HfTi3C4 (Pm-3m), (210) surface, ending in Ti2C2 over HfTiC2
functional: r2SCAN
E_vac − EF: 4.09 eV

Si4Y5 (Pnma), (001) surface, outermost layer 4 Y, subsurface Si
functional: r2SCAN
E_vac − EF: 2.96 eV

Al3CaPd2 (P6/mmm), (10-10) surface, outermost layer Pd, subsurface Ca
functional: r2SCAN
E_vac − EF: 3.44 eV

CO5Ti4 (C2/m), (100) surface, outermost layer TiO2, subsurface Ti2CO
functional: r2SCAN+U
E_vac − EF: 3.17 eV

SbSc5Se5 (C2/m), (20-1) surface, outermost layer Sc2Se3, subsurface Sc3SbSe2
functional: r2SCAN
E_vac − EF: 3.61 eV

GaLa2Pd4Si3 (P-4m2), (112) surface, outermost layer PdSi, subsurface La2Pd2GaSi
functional: r2SCAN
E_vac − EF: 3.72 eV

Bi8Te9 (R-3m), (0001) surface, outermost layer Te, subsurface Bi, Te, Bi, Te and Bi
functional: r2SCAN+rVV10
E_vac − EF: 4.60 eV

NdPtGa (Pnma), (001) surface, ending in Ga over Pt
functional: r2SCAN
E_vac − EF: 4.06 eV